Formula; Space group; System; Functional; Remark; Result
Cd3GeS3Te; Amm2, orthorhombic; -; DFT (PBEsol); -; "harmonic average of the effective mass of holes over crystal directions 0.593 m0; optical transition energy (median) 3.836 eV"
BaTaRhO6 (barium tantalum rhodium oxide); P312, trigonal; -; DFT-LDA; -; volume 15 Å^3/atom
1T-MoS2; P-3m1; at 2 GPa; HSE06+D3(BJ); -; calculated energy gap 0.0 eV
Nb-Pd compound NbPd2; Immm, orthorhombic; -; HSE06 hybrid DFT; -; "electronic density of states near the Fermi level (within about 0.2 eV) 0.451 states/eV per atom; Fermi velocity averaged over the Fermi surface 7.400 10⁵ m/s"
PdCrTe4 (palladium chromium telluride); P2/m, monoclinic; -; r2SCAN meta-GGA; doubtful: it includes the strain energy of another functional's geometry; E_f -0.3 eV per atom
VRu2HfN4 (vanadium ruthenium hafnium nitride); P3m1, trigonal; -; r2SCAN meta-GGA; -; electronic density of states near the Fermi level (within about 0.2 eV) 0.564 states/eV per atom
Pd-Cu compound PdCu4; P42/m, tetragonal; -1.2% biaxial strain in the (001) plane; DFT (PBEsol); -; "electronic density of states near the Fermi level (within about 0.4 eV) 0.331 states/eV per atom; E(ε) − E(0) 1.951 meV atom⁻¹; average in-plane stress (tensile positive) -1.883 GPa"
HgAu2SiS3Se; Cm, monoclinic; -; BEEF-vdW; doubtful: it relaxed to a cell whose proportions differ from the given one's by over 8%; E_f -0.2 eV per atom